Computed values

Formula  Space group  Theory  Real relative permittivity (n² − k²) at 633 nm  Imaginary part of the dielectric function at 633 nm
Cr2MnCo  Pmmm  r²SCAN  12  25
Au6CuPd2  C2/m  r²SCAN  -11  14
TaZrSi  Pnma  r²SCAN  3.7  20
SnAu2La  Fm-3m  r²SCAN  -10  10
Bi4HfSc3  Cmmm  r2SCAN+rVV10  11  17
Co6FeGe  P-6m2  r²SCAN  -6.9  27
VSbO2  C2/m  r2SCAN+U  -9.4  4.9
PtPdMg2  Cmmm  r²SCAN  -10  14
YAlB4  Pbam  r²SCAN  0.00  9.9
Ga2Ru3Ge  Cmmm  r²SCAN  5.6  6.8
Zn4Cu5Pt  C2/m  r²SCAN  -13  8.1
La3Zn2Ge4  C2/m  r²SCAN  5.0  21